According to HSE06 (relaxed in HSE06), an interstitial O2 molecule in amorphous In2O3 (at a site beside a void where it rests at charge 0 as a triplet O2 molecule, with O bonded to no metal, and O bonded to In at 2.54 Å) (remark: a learned potential made the glass; not checked against measurements, and a related check on crystals missed; one site in one model) has an effective correlation energy U of 0.49 eV.
According to HISS, self-trapped holes (a peroxide at charge +2) in amorphous In-Ga oxide (In:Ga = 1:5) (on atoms within a few Å of an O site at the top of the valence band, originally bonded to Ga at 1.77 Å, Ga at 1.79 Å) (remark: a learned potential made the glass; not checked against measurements, and a related check on crystals missed; a single hole may be bound too weakly; one site in one model) has an effective correlation energy U of -0.23 eV.
At the HISS level, a substitutional nitrogen impurity (N_O) in amorphous In-Ga-Zn-O of composition In:Ga:Zn = 1:4:1 (average over sites) (remark: a learned potential made the glass; not checked against measurements, and a related check on crystals missed; a single hole may be bound too weakly) shows an effective correlation energy U of 0.18 eV.
At the HSE06 level, interstitial C near the interface of SiO2 on 4H-SiC(1-100) (5.7 Å into the amorphous SiO2 from interface 1, bonded to 1 O + 1 Si at charge +2, bonded to 1 O + 2 Si at charge -2) (remark: one site in one model; includes a wider rearrangement of the stack; this method missed its lab check) shows an effective correlation energy U (charge +1) of -0.06 eV and an effective correlation energy U (charge 0) of 3.11 eV.
At the HSE06 level, a substitutional nitrogen impurity (N_O) in amorphous In-Ga-Zn-O of composition In:Ga:Zn = 1:1:2 (on a threefold-coordinated O site with Ga (1.86, 1.88 Å) and Zn (1.99 Å) neighbors in the pristine host) (remark: a learned potential made the glass; not checked against measurements, and a related check on crystals missed; a single hole may be bound too weakly; one site in one model; includes a lasting rearrangement of the glass) shows an effective correlation energy U of 0.80 eV.
At the DD-PBE0 level, a substitutional nitrogen impurity (N_O) in amorphous In-Ga-Zn-O of composition In:Ga:Zn = 1:2:1 (on a threefold-coordinated O site with Ga (1.84, 1.87 Å) and Zn (2.33 Å) neighbors in the pristine host) (remark: a learned potential made the glass; not checked against measurements, and a related check on crystals missed; a single hole may be bound too weakly; one site in one model) shows an effective correlation energy U of 0.57 eV.
At the HISS level, oxygen vacancy near the a-ZrO2/a-SiO2 interface (distance to interface 1 = 2.7 Å, in a-ZrO2, Zr coordination number 3) (remark: one site in one model; includes a wider rearrangement of the stack; not converged with the cell's size; a lower structure may be missing; the same calculation in HSE06 missed its lab check) shows an effective correlation energy U (charge +1) of 0.34 eV.
According to HSE06, oxygen interstitial (O_i) in a-In-Ga-Zn-O with In:Ga:Zn = 1:1:4 (at a site where it rests at charge 0 as a peroxide ion, with O bonded to Zn at 1.94 Å, Zn at 1.94 Å, In at 2.54 Å, and O bonded to In at 2.12 Å, Zn at 2.21 Å) (remark: a learned potential made the glass; not checked against measurements, and a related check on crystals missed; a single hole may be bound too weakly; one site in one model; a lower form of another sort isn't counted) has an effective correlation energy U of -1.03 eV.
At the HISS level, an N vacancy near the interface of SiO2 on Si3N4 (distance to interface 1 = 3.1 Å, in a-Si3N4, Si coordination number 3) (remark: one site in one model; the same calculation in HSE06 missed its lab check) shows an effective correlation energy U (charge +2) of -0.22 eV, an effective correlation energy U (charge +1) of 1.64 eV and an effective correlation energy U (charge 0) of 0.96 eV.
According to HSE06, nitrogen substituting for oxygen in amorphous InGaZnO4 with a low density of 5.53 g/cm³ (at an O site originally bonded to Ga at 1.88 Å, Zn at 1.99 Å, Ga at 2.02 Å, In at 2.31 Å) (remark: a learned potential made the glass; not checked against measurements, and a related check on crystals missed; a single hole may be bound too weakly; one site in one model) has an effective correlation energy U of -1.14 eV.
At the HSE06 (relaxed in HSE06) level, a self-trapped hole center in the peroxide configuration (q = +2) in amorphous In-Ga-Zn oxide (2:1:3 cation ratio) (location: within a few Å of O (VBM site), original bonds: Zn 2.00 Å, Zn 2.00 Å, Zn 2.05 Å, In 2.14 Å) (remark: a learned potential made the glass; not checked against measurements, and a related check on crystals missed; one site in one model) shows an effective correlation energy U of -0.58 eV.
According to r2SCAN, an O vacancy near the interface of SiO2 on the polar faces of GaN (depth 1.2 Å in a-SiO2 from interface 1 with the Ga face (0001) of GaN, site with 1 Ga and 1 Si neighbours) (remark: one site in one model; the same calculation in HSE06 missed its lab check) has an effective correlation energy U (charge +1) of -0.52 eV.